Simulation summary

Nd₃IrO₇ in P2₁/c by r²SCAN → effective mass of electrons along the crystallographic b axis 3.8 m_0, electron effective mass along a direction 14° from [001] 9.1 m_0, electron effective mass m* along a direction tilted 14° from the reciprocal axis a* 24 m_0
K2SeBr4 in I4/mmm by HSE06 → calculated minimum vertical gap between the valence and conduction bands 2.87 eV, calculated E_gap with SO coupling 2.77 eV
Hf₂Pt₃ in Cmcm by r²SCAN → density of states at the Fermi level 0.43 per eV per atom
FrNaHgF₆ in P312 by r²SCAN shifted to the HSE06 gap → RI at 589 nm (polarization ⊥ c) 1.77, index of refraction for c-polarized light (589 nm) 1.78
Zr₈Fe₃Cu in C222 by r²SCAN → Zr 4d projected DOS at the Fermi level (states/eV per Zr atom) 1.05, Fe 3d projected DOS at the Fermi level (states/eV per Fe atom) 0.94, Cu 3d projected DOS at the Fermi level (states/eV per Cu atom) 0.13
sulphotsumoite (Bi₃Te₂S) by r²SCAN+rVV10 → mean atomic volume 32.4 A^3/atom
L12 Pt3Ag in Pm-3m by r²SCAN → density of states at the Fermi level with spin-orbit coupling 0.83 per eV per atom
Mg₂NbB₆ in P6/mmm by r²SCAN → 400–700 nm absorption cross section per volume of a sphere in water in the small-particle limit 13 μm²/μm³, 700–1350 nm absorption cross section per volume of a sphere in water in the small-particle limit 3.1 μm²/μm³